Simulation summary

Crystal & Case & Functional & Remark & ⁶⁷Zn NQCC (C_Q) [MHz] \\
\hline
a-InGaZnO$_{4}$ (low density, 5.24 g/cc) & Zn atom (bonded to 4 O at 1.95 to 2.08 Å), defect-free, quenched sample 1 & r²SCAN with semicore states & such values missed their lab check; a learned potential made the glass & -21.3 \\